First-principles data

Formula, Space group, System, Theory, Result
tetragonal Al5Ni2Hf, I4/mmm, "(114) slab, spin-paired calculation", r2SCAN+rVV10, surface formation energy 1.95 J m⁻²
tetragonal Al3CuNd, I4mm, -, r2SCAN, middle principal plasma frequency normalised by the highest 1; solar-weighted absorptance of a planar surface 40 %; visible light transmittance of a film 10 nm thick 17.5 %; Q_LSP (−ε′/ε″) at 555 nm 0.06; reflectivity at 555 nm 58 %; absolute reflectance anisotropy between polarizations at 555 nm 6 points